Computed values

Compound  Case  Functional  Remark  Result
dissociation of adsorbed CH3NHCH2 into adsorbed CH3NHCH and H on Mo(110)  -  RPBE//rev-vdW-DF2  -  activation barrier from the adsorbed reactant 0.58 eV
dissociation of adsorbed CH3 into adsorbed CH2 and H on Rh(111)  -  optB88-vdW//rev-vdW-DF2  the same calculation in rev-vdW-DF2 missed its lab check  activation barrier from the adsorbed reactant 0.46 eV
the reaction CH3NH2* → CH3* + NH2* on Si/Ti-terminated C54-TiSi2(131) (axes a < b < c)  -  RPBE//rev-vdW-DF2  -  activation barrier from the adsorbed reactant 2.16 eV; energy of the transition state relative to the gas-phase reactant 1.11 eV
decomposition of adsorbed cyclo[CH(O)CHCH2CH2CHCH] to adsorbed 1,3-cyclohexadiene and adsorbed O on Ir(211)  chd: 1,3-cyclohexadiene  r2SCAN+rVV10//rev-vdW-DF2  the same calculation in rev-vdW-DF2 missed its lab check  activation barrier from the adsorbed reactant 0.89 eV
dissociation of adsorbed HCOO into adsorbed CO2 and H on Ru(10-11)  -  RPBE//rev-vdW-DF2  -  activation barrier from the adsorbed reactant 0.86 eV
the reaction AlH3Cl* → AlH2Cl* + H* on Al-terminated RuAl(100)  -  RPBE//rev-vdW-DF2  -  activation barrier from the adsorbed reactant 0.93 eV
CH3CH(CH3)NCHCH(ads) → CH3C(CH3)NCHCH(ads) + H(ads) on Si-terminated NiSi2(111)  -  r2SCAN+rVV10//rev-vdW-DF2  the same calculation in rev-vdW-DF2 missed its lab check  activation barrier from the adsorbed reactant 1.47 eV
hydrogen transfer from adsorbed SiH2N(CH3)2 to the Si-terminated (10-11) surface of hexagonal MoSi2 to form adsorbed SiHN(CH3)2  -  RPBE//rev-vdW-DF2  the surface itself rearranges  activation barrier from the adsorbed reactant 0.03 eV